Simulation summary

Compound & System & Method & Remark & Result \\
\hline
half-OH, half-H terminated Si(100)-(2×1) surface (one of each per dimer, every OH on the same side of the row) & etch step (*Si)2(*SiH)Si(OH) + H2O(g) + H2O(g) → (*Si)(*SiH)Si(OH)2 + *SiH + H2O(g) (H2O breaking the Si-Si back bond, with a second H2O as the proton's relay), 1.18 nm² supercell & transition-state theory on HSE06-D3(BJ)//r2SCAN+rVV10 & r2SCAN+rVV10 missed its lab check on barriers; a higher saddle may lie on the way & log10 of the surface reaction rate constant in s⁻¹ at 25 °C, from the adsorbed state -17.8; log10 of the surface reaction rate constant in s⁻¹ at 250 °C, from the adsorbed state -5.2; log10 of the surface reaction rate constant in s⁻¹ at 600 °C, from the adsorbed state 1.6 \\
amorphous SiO2 with 4.1 OH per nm² & reaction O-H* + (O)2SiH(NMe2)* → (O)3SiH* + HNMe2 (later ligand exchange; following O-H* + SiH(NMe2)3 → O-SiH(NMe2)2* + HNMe2 and then O-H* + O-SiH(NMe2)2* → (O)2SiH(NMe2)* + HNMe2; the grafted Si is bonded to two O of the surface), 1.45 nm² cell & transition-state theory on HSE06-D3(BJ)//r2SCAN+rVV10 & r2SCAN+rVV10 missed its lab check on barriers; may be largely strain; one patch of a glass that a learned potential made; the products lie above the transition state & log10 of k in 1/s for the activated step at a temperature of 100 °C 3.0; log10 of k in 1/s for the activated step at a temperature of 200 °C 4.9; log10 of k in 1/s for the activated step at a temperature of 300 °C 6.1; log10 of k in 1/s for the activated step at a temperature of 400 °C 6.9 \\
otherwise clean Si(001)-2×1, with its top three layers of Ge & reaction H* + H* → H2(g) (recombinative desorption) at the two atoms of one dimer (Ge-H and Ge-H), 2.36 nm² supercell & transition-state theory on rev-vdW-DF2//r2SCAN+rVV10 & r2SCAN+rVV10 missed its lab check on barriers; a higher saddle may lie on the way; other bonds change too; the surface rearranged as it relaxed & log10 of k in 1/s for the activated step at a temperature of 400 °C 1.5; log10 of k in 1/s for the activated step at a temperature of 600 °C 4.3; log10 of k in 1/s for the activated step at a temperature of 800 °C 6.1; log10 of k in 1/s for the activated step at a temperature of 1000 °C 7.3 \\